Computed values

| Formula | Space group | System | Theory | Remark | Result |
|---|---|---|---|---|---|
| Cu7Sn6Bi3 | R-3m | - | r²SCAN+rVV10 | - | K0 83 GPa |
| monoclinic NaSr5Ca2MnMo7O32 | P2 | (010) surface plane | r²SCAN+rVV10 | - | electron affinity Eea calculated with a semilocal XC functional 6.05 eV; ionization energy (IE) calculated with a semilocal XC functional 7.36 eV |
| orthorhombic ScNi3 | Pmc2_1 | (001) surface plane | DFT-r2SCAN | - | γ_surf 2.07 J m-2 |
| Cs5Mo4AsO16 | P1 | - | DFT-r2SCAN | - | theoretical band gap Eg 3.70 eV |
| hexagonal B3S3Cl3 | P6_3/m | (21-31) surface plane | r²SCAN+rVV10 | - | γ_surf 0.11 J m-2 |
| tetragonal SrSnAs2 | I4/mcm | (110) surface plane | r²SCAN+rVV10 | - | γ_surf 0.67 J m-2 |
| rhombohedral Cs2Ba2SrO4 | R3m | - | r²SCAN+rVV10 | - | density ρ 5.51 g/cm3; ΔE vs. competing phases 26 meV atom⁻¹; cohesive energy 4.46 eV/atom |
| triclinic Li3MgNbO5 | P-1 | - | DFT-HSE06 | - | theoretical band gap Eg 5.45 eV |
| monoclinic CsGe2SiP3 | C2/m | - | r²SCAN+rVV10 | - | G-modulus 18 GPa; Young modulus 44 GPa |
| GdSi62N | R3m | - | DFT-r2SCAN | the magnetic order is undecided | magnetic moment 0.11 μB per atom |
| TiWO5 | P21 | - | DFT-PBEsol | - | density ρ 6.34 g/cm3; ΔE vs. competing phases 124 meV atom⁻¹ |
| rhombohedral Ca3Ni2 | R-3 | - | DFT-r2SCAN | - | volume 24.6 Å³ per atom |